| crystal | case | functional | stress in shear [GPa] |
|---|---|---|---|
| orthorhombic ZnSiN2 | +5.4% shear strain between [001] and [100] | MS1 | 5.439 |